{"compound": "Ba2LuOsO6", "space_group": "Fm-3m", "method": "r²SCAN", "net magnetization [μB per atom]": 0.00}
{"compound": "cubic Laves phase Fe₂Np", "method": "r²SCAN", "net magnetization [μB per atom]": 0.02, "observed": "saturation moment per atom = 0.867 μB (cubic Laves phase (MgCu2 type), magnetization)"}
{"compound": "lithium thallium plutonium chloride LiTlPuCl₅", "space_group": "C2/c", "method": "r2SCAN+U", "net magnetization [μB per atom]": 0.62}
{"compound": "intermetallic TaV₃Ga₂", "space_group": "C2/m", "method": "r²SCAN", "net magnetization [μB per atom]": 0.00}
{"compound": "bismuth plutonium oxide BiPuO₄", "space_group": "I4₁/amd", "method": "r²SCAN", "net magnetization [μB per atom]": 0.50}
{"compound": "Co(H₂SeO₃)₂Cl₂·2H₂O", "space_group": "P2₁/c", "method": "r2SCAN+U+rVV10", "net magnetization [μB per atom]": 0.00}
{"compound": "copper aluminum chromium telluride CuAlCr₄Te₈", "space_group": "F4̄3m", "method": "r2SCAN+rVV10", "net magnetization [μB per atom]": 0.00}
{"compound": "intermetallic Hf₃Fe₂Ag", "space_group": "P4/mmm", "method": "r²SCAN", "net magnetization [μB per atom]": 0.00}
{"compound": "titanium manganese silicide TiMn₆Si₆", "space_group": "P6/mmm", "method": "r²SCAN", "net magnetization [μB per atom]": 0.00}
{"compound": "Y2Fe3Al14", "space_group": "P63/mmc", "method": "r²SCAN", "net magnetization [μB per atom]": 0.04}
{"compound": "intermetallic MnIrPdAl", "space_group": "I4̄m2", "method": "r²SCAN", "net magnetization [μB per atom]": 0.00}
{"compound": "cesium lithium ytterbium iodide Cs₂LiYbI₆", "space_group": "Fm3̄m", "method": "r2SCAN+rVV10", "net magnetization [μB per atom]": 0.09}
{"compound": "zinc protactinium chloride ZnPaCl₆", "space_group": "C2/m", "method": "r2SCAN+rVV10", "net magnetization [μB per atom]": 0.12}
{"compound": "cesium copper gallium fluoride CsCuGaF₆", "space_group": "Imma", "method": "r²SCAN", "net magnetization [μB per atom]": 0.00}
{"compound": "copper manganese oxide CuMn₂O₆", "space_group": "P3̄1m", "method": "r2SCAN+U+rVV10", "net magnetization [μB per atom]": 0.33}
{"compound": "hafnium manganese boride Hf₂Mn₅B₄", "space_group": "Fmmm", "method": "r²SCAN", "net magnetization [μB per atom]": 0.00}
{"compound": "titanium gallium nitride Ti₇GaN₂", "space_group": "Fm3̄m", "method": "r²SCAN", "net magnetization [μB per atom]": 0.15}
{"compound": "Cu10Mn2Fe3Sn5S20", "space_group": "I222", "method": "r²SCAN", "net magnetization [μB per atom]": 0.00}
{"compound": "TlOsS₂O₈", "space_group": "C2/m", "method": "r²SCAN", "net magnetization [μB per atom]": 0.00}
{"compound": "La5Zn2Al", "space_group": "I4/mcm", "method": "r²SCAN", "net magnetization [μB per atom]": 0.04}
{"compound": "CsLiNpSe3", "space_group": "Cmcm", "method": "r2SCAN+rVV10", "net magnetization [μB per atom]": 0.50}
{"compound": "lanthanum manganese nickel arsenide La₂MnNi₃As₄", "space_group": "P4̄m2", "method": "r²SCAN", "net magnetization [μB per atom]": 0.00}
{"compound": "CuCd2V2O8", "space_group": "P-1", "method": "r2SCAN+U", "net magnetization [μB per atom]": 0.00}
{"compound": "LaCoNi", "space_group": "P-6m2", "method": "r²SCAN", "net magnetization [μB per atom]": 0.00}
{"compound": "intermetallic Y₂Mg₂In", "space_group": "R3̄m", "method": "r²SCAN", "net magnetization [μB per atom]": 0.00}
{"compound": "C₁₄H₁₀O₆U", "space_group": "C2/m", "method": "r2SCAN+rVV10", "net magnetization [μB per atom]": 0.00}
{"compound": "thallium lead plutonium chloride Tl₂PbPuCl₈", "space_group": "P2/m", "method": "r2SCAN+rVV10", "net magnetization [μB per atom]": 0.33}
{"compound": "barium indium chromium fluoride BaIn₂CrF₈", "space_group": "P1̄", "method": "r2SCAN+U", "net magnetization [μB per atom]": 0.33}
{"compound": "Y5Si2Te", "space_group": "I4/mcm", "method": "r²SCAN", "net magnetization [μB per atom]": 0.35}
{"compound": "cesium zinc plutonium telluride CsZnPuTe₃", "space_group": "Cmcm", "method": "r2SCAN+rVV10", "net magnetization [μB per atom]": 0.83}
{"compound": "lithium yttrium manganese sulfide Li₃Y₃MnS₈", "space_group": "R3̄m", "method": "r²SCAN", "net magnetization [μB per atom]": 0.00}
{"compound": "intermetallic FePd₄Cu", "space_group": "Cmmm", "method": "r²SCAN", "net magnetization [μB per atom]": 0.75}